Relaxed structures from a DFT study of In on Ge's site next to In on Ge's site in Ge (Fd-3m); at the measured lattice

They can include metastable forms, forms that only their symmetry keeps from distorting, and reference structures, such as a clean host or a free molecule. Many lattices were held, and may come from another functional. Learned potentials proposed many of the starting structures, and made any amorphous part.

A supercell with the defect (214 Ge and 2 In atoms), relaxed in r2SCAN:
216
Lattice="-16.9712 0.0001 0 -0.0001 16.9732 0 0 0 -16.9735" pbc="T T T"
Ge -16.206 0.648 -16.262
Ge -10.605 0.703 -16.261
Ge -13.432 3.531 -16.271
Ge -7.78 3.539 -16.261
Ge -16.245 6.384 -16.301
Ge -10.613 6.368 -16.267
Ge -5.009 6.423 -16.261
Ge -13.423 9.206 -16.272
Ge -7.805 9.219 -16.265
Ge -2.127 9.197 -16.271
Ge -16.26 12.017 -16.266
Ge -10.614 12.016 -16.262
Ge -4.954 12.024 -16.261
Ge -13.411 14.825 -16.265
Ge -7.8 14.829 -16.256
Ge -2.119 14.85 -16.261
In -2 3.659 -16.16
Ge -5.017 0.64 -16.13
Ge -12.019 2.119 -14.851
Ge -14.869 4.938 -14.871
Ge -9.198 4.955 -14.85
Ge -12.035 7.774 -14.856
Ge -0.72 7.76 -14.871
Ge -14.855 10.595 -14.856
Ge -3.538 10.61 -14.851
Ge -0.703 13.432 -14.85
Ge -0.659 1.968 -14.809
Ge -6.415 2.113 -14.801
Ge -3.69 4.999 -14.808
Ge -6.403 7.823 -14.845
Ge -9.21 10.615 -14.845
Ge -12.015 13.42 -14.846
Ge -6.374 13.427 -14.841
Ge -14.807 16.227 -14.845
Ge -3.544 16.215 -14.801
Ge -9.203 16.256 -14.841
Ge -13.422 0.696 -13.43
Ge -7.817 0.699 -13.402
Ge -2.121 0.652 -13.389
Ge -16.265 3.506 -13.44
Ge -10.611 3.534 -13.433
Ge -5.006 3.537 -13.388
Ge -13.453 6.355 -13.448
Ge -7.789 6.371 -13.43
Ge -2.152 6.365 -13.44
Ge -16.274 9.176 -13.448
Ge -10.622 9.187 -13.438
Ge -4.961 9.207 -13.429
Ge -13.441 12.008 -13.438
Ge -7.791 12.018 -13.426
Ge -2.123 12.018 -13.433
Ge -16.258 14.841 -13.43
Ge -10.612 14.839 -13.426
Ge -4.958 14.813 -13.402
Ge -14.84 2.108 -12.017
Ge -9.214 2.121 -12.001
Ge -3.54 2.117 -12.024
Ge -12.034 4.948 -12.032
Ge -0.728 4.93 -12.047
Ge -6.4 4.955 -11.988
Ge -14.859 7.77 -12.033
Ge -9.207 7.781 -12.022
Ge -3.55 7.79 -12.016
Ge -12.027 10.602 -12.023
Ge -6.372 10.615 -12.01
Ge -0.71 10.595 -12.032
Ge -14.848 13.422 -12.022
Ge -9.191 13.438 -12.009
Ge -3.536 13.416 -12.001
Ge -0.703 16.23 -11.988
Ge -12.014 16.258 -12.01
Ge -6.37 16.26 -12.014
Ge -16.259 0.695 -10.599
Ge -10.608 0.701 -10.59
Ge -4.954 0.703 -10.604
Ge -13.432 3.532 -10.604
Ge -7.803 3.536 -10.586
Ge -2.13 3.527 -10.606
Ge -16.277 6.352 -10.629
Ge -10.623 6.364 -10.614
Ge -4.962 6.369 -10.599
Ge -13.444 9.185 -10.617
Ge -7.79 9.194 -10.607
Ge -2.125 9.197 -10.604
Ge -16.265 12.007 -10.613
Ge -10.611 12.018 -10.606
Ge -4.956 12.021 -10.589
Ge -13.435 14.84 -10.607
Ge -2.122 14.828 -10.586
Ge -7.779 14.851 -10.591
Ge -12.016 2.116 -9.192
Ge -6.365 2.125 -9.19
Ge -0.704 2.119 -9.196
Ge -14.859 4.947 -9.209
Ge -9.209 4.957 -9.19
Ge -3.538 4.953 -9.196
Ge -12.027 7.781 -9.202
Ge -6.372 7.792 -9.19
Ge -0.711 7.771 -9.209
Ge -14.848 10.602 -9.202
Ge -9.194 10.613 -9.191
Ge -3.541 10.614 -9.191
Ge -12.016 13.435 -9.191
Ge -6.362 13.446 -9.178
Ge -0.7 13.421 -9.19
Ge -14.837 16.258 -9.19
Ge -9.184 16.268 -9.178
Ge -3.533 16.265 -9.19
Ge -13.419 0.702 -7.783
Ge -7.769 0.711 -7.765
Ge -2.118 0.705 -7.777
Ge -16.262 3.534 -7.783
Ge -10.612 3.543 -7.782
Ge -4.952 3.54 -7.777
Ge -13.443 6.363 -7.796
Ge -7.79 6.374 -7.784
Ge -2.124 6.366 -7.783
Ge -16.266 9.186 -7.796
Ge -10.611 9.196 -7.783
Ge -4.956 9.21 -7.784
Ge -13.433 12.018 -7.783
Ge -7.779 12.029 -7.772
Ge -2.114 12.018 -7.782
Ge -16.255 14.839 -7.784
Ge -10.6 14.85 -7.772
Ge -4.946 14.861 -7.765
Ge -14.825 2.122 -6.388
Ge -9.195 2.126 -6.37
Ge -3.526 2.131 -6.368
Ge -12.019 4.957 -6.384
Ge -6.368 4.964 -6.375
Ge -0.702 4.955 -6.37
Ge -14.848 7.781 -6.383
Ge -9.192 7.792 -6.367
Ge -3.535 7.804 -6.388
Ge -12.016 10.613 -6.368
Ge -6.362 10.624 -6.36
Ge -0.7 10.61 -6.383
Ge -14.837 13.438 -6.367
Ge -9.183 13.446 -6.357
Ge -3.531 13.434 -6.37
Ge -12.005 16.268 -6.36
Ge -0.694 16.262 -6.375
Ge -6.351 16.28 -6.345
Ge -16.227 0.703 -4.986
Ge -13.414 3.537 -4.973
Ge -7.788 3.551 -4.957
Ge -16.257 6.372 -4.959
Ge -10.613 6.374 -4.964
Ge -4.954 6.402 -4.986
Ge -13.436 9.193 -4.964
Ge -7.78 9.21 -4.952
Ge -2.12 9.215 -4.973
Ge -16.255 12.017 -4.963
Ge -10.6 12.029 -4.951
Ge -2.106 14.841 -4.958
Ge -13.419 14.85 -4.952
Ge -10.593 0.711 -4.942
Ge -4.929 0.728 -4.927
Ge -2.116 3.541 -4.95
Ge -4.946 12.036 -4.942
Ge -7.769 14.861 -4.941
Ge -0.651 2.121 -3.585
Ge -14.811 4.959 -3.571
Ge -3.536 5.006 -3.585
Ge -0.699 7.818 -3.571
Ge -12.016 2.124 -3.541
Ge -6.363 2.152 -3.534
Ge -9.205 4.963 -3.544
Ge -12.016 7.792 -3.546
Ge -6.369 7.791 -3.544
Ge -14.837 10.613 -3.546
Ge -9.186 10.624 -3.535
Ge -3.533 10.613 -3.54
Ge -12.005 13.444 -3.535
Ge -0.695 13.424 -3.544
Ge -6.354 13.455 -3.526
Ge -14.838 16.261 -3.543
Ge -9.174 16.276 -3.526
Ge -3.505 16.266 -3.534
Ge -1.967 0.658 -2.166
Ge -16.213 3.545 -2.173
Ge -4.998 3.69 -2.165
Ge -2.112 6.416 -2.173
Ge -13.429 0.703 -2.123
Ge -7.759 0.721 -2.103
Ge -10.608 3.54 -2.123
Ge -13.425 6.375 -2.132
Ge -7.821 6.405 -2.129
Ge -16.254 9.204 -2.132
Ge -10.613 9.212 -2.128
Ge -4.953 9.2 -2.123
Ge -13.418 12.017 -2.128
Ge -7.773 12.037 -2.117
Ge -2.118 12.021 -2.123
Ge -16.224 14.809 -2.129
Ge -10.593 14.857 -2.117
Ge -4.936 14.871 -2.103
In -3.658 1.999 -0.815
Ge -0.639 5.018 -0.844
Ge -14.847 2.12 -0.713
Ge -9.195 2.128 -0.703
Ge -12.022 4.956 -0.712
Ge -6.421 5.011 -0.712
Ge -14.827 7.803 -0.717
Ge -9.217 7.806 -0.708
Ge -3.537 7.782 -0.713
Ge -12.013 10.616 -0.711
Ge -6.367 10.615 -0.707
Ge -0.702 10.607 -0.712
Ge -14.823 13.413 -0.708
Ge -9.204 13.426 -0.701
Ge -3.529 13.434 -0.703
Ge -6.382 16.248 -0.673
Ge -0.647 16.208 -0.713
Ge -12.014 16.263 -0.707
